DFT results

crystal  system  theory  remark  log10 k at 100 °C (high-pressure limit, k in cm³ molecule⁻¹ s⁻¹)  log10 k at 200 °C (high-pressure limit, k in cm³ molecule⁻¹ s⁻¹)  log10 k at 300 °C (high-pressure limit, k in cm³ molecule⁻¹ s⁻¹)  log10 k at 400 °C (high-pressure limit, k in cm³ molecule⁻¹ s⁻¹)
the gas-phase reaction MoCl5 + SiH(NH2)3 → MoHCl4 + SiCl(NH2)3  second reactant: a molecular model of a hydride on nitride; surface modeled: silicon nitride  transition-state theory with Eckart tunneling on ωB97M-V//ωB97X-D3(BJ)  not checked against measurements; overstated, as the saddle lies below the reactants  -15.2  -15.3  -15.4  -15.5